Computed values

According to r²SCAN, a Ga atom (bonded to 5 O; 3.28 Å from the defect) at an O vacancy holding two H (charge 0; as two H on metals; the missing O was bonded to 3 Ga; nearest metals Ga at 1.9 Å, Ga at 2.2 Å, Ga at 2.6 Å, Ga at 2.7 Å and Ga at 2.9 Å) in Ga2O3 with an amorphous structure (remark: not checked against measurements; a learned potential made the glass; with the core hole its sign may differ) has an initial-state Ga 1s binding-energy shift (relative to its element's mean in the defect-free film) of -0.07 eV and an initial-state Ga 1s binding-energy shift (relative to the same atom without the defect) of 0.14 eV.